Task: estimate the RPBE on r2SCAN geometries result for Au substituting for Cu at the unstable stacking fault for 1/6[11-2] slip on (111) in Cu (space group Fm-3m) (remark: not checked against measurements).
Answer: ΔE_seg (site adjacent to the fault plane, nearest position, negative = segregation favored) -0.054 eV

Task: estimate the HSE06 on r2SCAN geometries result for substitutional As solute on the In site at the (0001) deformation fault (I2) in InN (space group P6_3mc) (charge state 0) (remark: not checked against measurements; the reference site may not be converged; the charge may not stay on the guest).
Answer: ΔE_seg (site adjacent to the fault plane, nearest position, negative = segregation favored) -0.008 eV and minimum segregation energy among sites near the fault, negative if attractive -0.117 eV

Q: What does PBEsol on r2SCAN geometries give for tellurium occupying the silicon site at a single Shockley fault with (4,2) stacking on the (0001) plane of CSi (space group P6_3mc) (6H polytype, Zhdanov stacking sequence running towards the silicon face, in the 0 charge state) (remark: not checked against measurements)?
A: The ΔE_seg (site adjacent to the fault plane, nearest position, negative = segregation favored) is -0.168 eV and the minimum segregation energy among sites near the fault, negative if attractive is -0.202 eV.

Task: estimate the RPBE on r2SCAN geometries result for substitutional Co on the Mo site at a stacking fault on the (110) plane in MoSi2 (space group I4/mmm) (one half-crystal displaced by 1/4[1-11] relative to the other) (remark: not checked against measurements; this method finds another magnetic state).
Answer: ΔE_seg (site adjacent to the fault plane, nearest position, negative = segregation favored) 0.195 eV and minimum segregation energy among sites near the fault, negative if attractive 0.003 eV

Task: estimate the RPBE on rescaled rev-vdW-DF2 geometries result for substitutional C at a top-layer Si site of the Si-terminated CoSi2(111) surface (remark: the same calculation in rev-vdW-DF2 missed its lab check on pure metals; the thin clean slab is slightly more stable with its upper planes slid; reference state: a whole plane shifted sideways, so it may depend on the slab's size).
Answer: segregation energy ΔE_seg referenced to a like site 6.1 Å beneath the surface (negative values favour this site) -0.59 eV

Task: estimate the r2SCAN+rVV10 on rescaled rev-vdW-DF2 geometries result for a single P-for-Ta substitution 0.6 Å deep in the N-terminated ε-TaN(10-11) slab (P shifts off the site during geometry optimization) (remark: the same calculation in rev-vdW-DF2 missed its lab check on pure metals; reference state: metastable, as a structure with a displaced host atom lies lower).
Answer: segregation energy ΔE_seg referenced to a like site 3.7 Å beneath the surface (negative values favour this site) -4.75 eV

Task: estimate the RPBE on r2SCAN geometries result for Si substituting for Ru at the unstable stacking fault for 1/3[-12-10] slip on (10-10) in Ru (space group P6_3/mmc) (remark: not checked against measurements).
Answer: ΔE_seg (site adjacent to the fault plane, nearest position, negative = segregation favored) -0.276 eV and minimum segregation energy among sites near the fault, negative if attractive -0.681 eV

Task: estimate the PBEsol on r2SCAN geometries result for Te substituting for Ta at the (112) coherent twin boundary in Ta (space group Im-3m) (after in-plane rigid-body translation from the ideal configuration) (remark: not checked against measurements; the reference site may not be converged).
Answer: ΔE_seg (site adjacent to the fault plane, nearest position, negative = segregation favored) -0.172 eV

Q: What does PBEsol on r2SCAN geometries give for Ag on Rh's site at the intrinsic stacking fault on (111) in Rh (space group Fm-3m) (remark: not checked against measurements)?
A: The ΔE_seg (site adjacent to the fault plane, nearest position, negative = segregation favored) is -0.097 eV.

Task: estimate the r2SCAN (VASP) result for Te on P's site at the coherent twin boundary on (111) in BP (space group F-43m) (a rotation twin, charge +1) (remark: not checked against measurements; uncertain by about 0.005 eV from the potential step across the fault).
Answer: dopant segregation energy at the site closest to the fault plane, taken from the side of the polar fault with the lower dopant energy, negative values meaning segregation is favored -0.062 eV

Q: What does RPBE on r2SCAN geometries give for substitutional Os on the Au site at the (111) intrinsic stacking fault in Au (space group Fm-3m) (remark: not checked against measurements; this method finds another magnetic state)?
A: The ΔE_seg (site adjacent to the fault plane, nearest position, negative = segregation favored) is 0.102 eV and the minimum segregation energy among sites near the fault, negative if attractive is 0.008 eV.

Q: What does r²SCAN give for substitutional As on the Te site at the (111) intrinsic stacking fault in CdTe (space group F-43m) (charge state -1) (remark: not checked against measurements)?
A: The dopant segregation energy at the site closest to the fault plane, taken from the side of the polar fault with the lower dopant energy, negative values meaning segregation is favored is 0.026 eV and the dopant segregation energy at the most favorable site near the fault, taken from the side of the polar fault with the lower dopant energy, negative values meaning segregation is favored is 0.008 eV.

Task: estimate the r²SCAN result for substitutional Mg on the Al site at the (111) intrinsic stacking fault in AlAs (space group F-43m) (charge state -1) (remark: not checked against measurements).
Answer: dopant segregation energy at the site closest to the fault plane, taken from the side of the polar fault with the lower dopant energy, negative values meaning segregation is favored -0.012 eV and dopant segregation energy at the most favorable site near the fault, taken from the side of the polar fault with the lower dopant energy, negative values meaning segregation is favored -0.017 eV

Task: estimate the r²SCAN result for Sn on N's site at the I1 stacking fault on (0001) in AlN (space group P63mc) (charge -1) (remark: not checked against measurements).
Answer: dopant segregation energy at the site closest to the fault plane, taken from the side of the polar fault with the lower dopant energy, negative values meaning segregation is favored -0.282 eV

Q: What does HSE06 on r2SCAN geometries (VASP) give for Sb substituting for Ge at the (111) coherent twin boundary in Ge (space group Fd-3m) (charge state +1) (remark: not checked against measurements)?
A: The ΔE_seg (site adjacent to the fault plane, nearest position, negative = segregation favored) is -0.046 eV.

Task: estimate the RPBE on rescaled rev-vdW-DF2 geometries result for O in place of one Si atom 3.0 Å below the Co/Si-terminated CoSi(100) surface (O relaxes off the site) (remark: the same calculation in rev-vdW-DF2 missed its lab check on pure metals).
Answer: segregation energy ΔE_seg referenced to a like site 4.4 Å beneath the surface (negative values favour this site) -0.47 eV